With LAK, we obtain for La on Al's site in a stack of amorphous Al2O3 between Ru(0001) electrodes (8.9 Å from the electrode's outer plane at interface 2, in the amorphous Al2O3, at a site bonded to 4 O, 10.5×10¹³ per cm²) (remark: one site in one model; the defect moves or rebonds away from this site; includes a wider rearrangement of the stack; not checked against measurements) a formation energy at the electrode's Fermi level (against double hcp La and fcc Al) of -0.27 eV.

With DFT-HSE06, we obtain for a substitutional Mo dopant in diamond (carbon) (net spin 1 μB at charge +1 and 2 μB at charge 0) (remark: such values missed their lab check) a relaxation energy in charge state +1, from the equilibrium geometry of charge state 0 of 0.08 eV, a Huang–Rhys factor in charge state +1, starting from the geometry of charge state 0 of 1.3, an effective phonon energy ħΩ in charge state +1, along the +1/0 configuration coordinate of 61 meV, a relaxation energy in charge state 0, from the equilibrium geometry of charge state +1 of 0.12 eV, a Huang–Rhys factor in charge state 0, starting from the geometry of charge state +1 of 1.6 and an effective phonon energy ħΩ in charge state 0, along the +1/0 configuration coordinate of 76 meV.